Simulation summary

Formula	System	Theory	Remark	NQCC C_Q for ¹⁷O [MHz]
a-InGaZnO$_4$ (cooling rate 3 K/ps)	O atom (bonded to 2 In and 1 Ga; 2.90 Å from the defect) at interstitial H (charge -1; as H on metal; nearest metals In at 1.9 Å, Zn at 1.9 Å, Zn at 2.5 Å, In at 3.2 Å and In at 3.3 Å)	HSE06 on r²SCAN geometries	such values missed their lab check; a learned potential made the glass; usually not the lowest form at this charge; includes a lasting rearrangement of the glass	4.09